TeSeO4 in Cc, chlorine at the oxygen position (Cl_O), site 4a at 0.5 0.25 0.82 by HSE => transition level (−1/+1) above E_v 2.37 eV, transition level (−1/+1) below E_c 1.82 eV
Si2N2O in Cmc21, nitrogen–silicon divacancy (V_N–V_Si) by PBE0 (remark: v_N–v_Si(-1) can rearrange into a lower defect; v_N–v_Si(-2) can rearrange into a lower defect; v_N–v_Si can rearrange into a lower defect) => double acceptor level (−2/−1) above E_v 3.51 eV
Cu2AlBS4 in I-4, interstitial H by r²SCAN with HSE06 band edges => transition level (−1/+1) above E_v 1.19 eV, transition level (−1/+1) below E_c 1.81 eV
stannite-type CuZn2InS4, zinc antisite on the copper site (Zn_Cu) by HSE => donor level (0/+1) above E_v 2.01 eV, donor ionization energy (0/+1) 0.03 eV
Ag2ZnSiS4 in Pc, missing zinc atom (V_Zn) by r²SCAN with HSE06 band edges (remark: further charges may be stable) => transition level (0/+2) above E_v 0.24 eV, transition level (0/+2) below E_c 2.72 eV, transition level (−2/0) above E_v 0.77 eV, transition level (−2/0) below E_c 2.18 eV
m-ZrO2, complex formed by aluminum at the zirconium position and lanthanum at the zirconium position (Al_Zr–La_Zr) by r²SCAN (remark: the host may rearrange around Al_Zr–La_Zr(0)) => transition level (−2/0) above E_v 0.89 eV
2H-CuScO2 in P63/mmc, Zr on Sc's site by r²SCAN with HSE06 band edges => transition level (−1/+1) above E_v 2.48 eV, transition level (−1/+1) below E_c 1.19 eV
Ba2ZnBi2 in Ibam, Zn on Bi's site by HSE => donor level (0/+1) above E_v 0.32 eV, donor ionization energy (0/+1) 0.23 eV, acceptor ionization energy (−1/0) 0.43 eV, acceptor level (−1/0) below E_c 0.12 eV
pirquitasite (Ag2ZnSnS4) in I-4, antimony at the tin position (Sb_Sn) by r²SCAN with HSE06 band edges => donor level (0/+1) above E_v 1.02 eV, donor ionization energy (0/+1) 0.61 eV, acceptor ionization energy (−1/0) 1.46 eV, acceptor level (−1/0) below E_c 0.17 eV
In12Ga4Ir2O15 in Pnn2, missing gallium atom (V_Ga), site 4c at 0.22 0.75 0.49 by HSE (remark: further charges may be stable; By its imaginary polar vibration the perfect crystal would distort at 0 K, and these numbers are for the undistorted form) => transition level (−3/−1) above E_v 0.50 eV, transition level (−3/−1) below E_c 1.89 eV
4H-SiC in P63mc, B on Si's site next to C on Si's site by r²SCAN => donor level (0/+1) above E_v -0.05 eV, acceptor ionization energy (−1/0) 0.52 eV
CaGe4O9 in C2, aluminum at the germanium position (Al_Ge), site 4c at 0.22 0.29 0.32 by HSE => acceptor ionization energy (−1/0) 1.09 eV, acceptor level (−1/0) below E_c 4.07 eV
Sr7Zr(BO3)6 in R-3, dysprosium at the strontium position (Dy_Sr), site 3a at 0 0 0 by HSE (remark: further charges may be stable; 4f levels left out) => donor level (0/+1) above E_v 5.16 eV, donor ionization energy (0/+1) 0.70 eV
brannerite-type MgV2O6, molybdenum at the vanadium position (Mo_V) by HSE => donor level (0/+1) above E_v 3.29 eV, donor ionization energy (0/+1) 0.86 eV
ordered Hg0.25Zn0.75Te in Pmn21, lithium at the zinc position (Li_Zn), site 4b at 0.25 0.34 0.49 by r²SCAN+rVV10 with HSE06 band edges => acceptor ionization energy (−1/0) 0.05 eV, acceptor level (−1/0) below E_c 1.59 eV
GeP2 in Pbam, Ge vacancy, site 4h at 0.2 0.77 0.5 by HSE (remark: further charges may be stable) => acceptor ionization energy (−1/0) 1.41 eV, acceptor level (−1/0) below E_c 0.23 eV